process H2O + SiF3(SiH2OH) → SiH3(OH) + SiF3(OH) in the aqueous phase, undissociated molecules at 1 mol/L in pure water, no explicit solvent by DLPNO-CCSD(T)/CBS//B3LYP-D4 plus ωB97M-V/SMD solvation (remark: checked against only a few measurements) => reaction free energy at 25 °C -130.2 kJ/mol
process S(O)2(OH)(OOH) + GeH(SiH3)3 → H2SO4 + Ge(OH)(SiH3)3 in the aqueous phase, undissociated molecules at 1 mol/L in pure water, no explicit solvent by DLPNO-CCSD(T)/CBS//B3LYP-D4 plus ωB97M-V/SMD solvation (remark: checked against only a few measurements) => reaction free energy at 25 °C -368.6 kJ/mol
process SiHF(SiH3)2 + HOCl → HCl + SiHF(SiH3)(OSiH3) in the aqueous phase, undissociated molecules at 1 mol/L in pure water, no explicit solvent by r²SCAN-D4/SMD//B3LYP-D4 (remark: checked against only a few measurements) => reaction free energy at 25 °C -433.6 kJ/mol
formation of SiF3(OP(O)(OH)2) and Zr(OH)4 from H3PO4 and Zr(OH)3(OSiF3) in water, undissociated molecules at 1 mol/L in pure water, no explicit solvent by r²SCAN-D4/SMD//B3LYP-D4 (remark: checked against only a few measurements) => reaction free energy at 25 °C 48.2 kJ/mol
process NH2OH + SiH3(GeH3) → SiH2(GeH3)(ONH2) + H2 in the aqueous phase, undissociated molecules at 1 mol/L in pure water, no explicit solvent by DLPNO-CCSD(T)/CBS//B3LYP-D4 plus ωB97M-V/SMD solvation (remark: checked against only a few measurements) => reaction free energy at 25 °C -41.2 kJ/mol
the aqueous reaction H3PO4 + Mo(O)2(OH)(NHMo(O)2(OH)) → P(O)(OH)2(OMo(O)2(OH)) + Mo(O)2(OH)(NH2), undissociated molecules at 1 mol/L in pure water, no explicit solvent by PBE0-D3(BJ)/SMD//B3LYP-D4 (remark: checked against only a few measurements) => reaction free energy at 25 °C -52.8 kJ/mol
the aqueous reaction HF + Si(OH)3(CH2F) → CH3F + SiF(OH)3, undissociated molecules at 1 mol/L in pure water, no explicit solvent by DLPNO-CCSD(T)/CBS//B3LYP-D4 plus ωB97M-V/SMD solvation (remark: checked against only a few measurements; the continuum hydrates HF too weakly) => reaction free energy at 25 °C -159.1 kJ/mol
process H2O2 + SiH2(OH)2 → H2O + SiH(OH)3 in the aqueous phase, undissociated molecules at 1 mol/L in pure water, no explicit solvent by r²SCAN-D4/SMD//B3LYP-D4 (remark: checked against only a few measurements) => reaction free energy at 25 °C -446.3 kJ/mol